First-principles data

According to r²SCAN+rVV10, a gain peak (mostly the O-H stretch of OH bonded to Si) in the infrared difference spectrum (after less before, reacting groups only, field normal to the surface, 20 cm-1 line width) of the step O-HfCl3* + MeNH2 → O-HfCl2(NHMe)* + HCl (earlier: HfCl4 binds at O-H and loses Cl as HCl) on SiO2(101) (α-cristobalite, 4.9 single silanols/nm²) (cell area 1.6 nm²) (remark: not checked against measurements; the product may have lower forms) has an IR intensity gain per cell, expressed as a single line of equal peak height of 6.5 km/mol.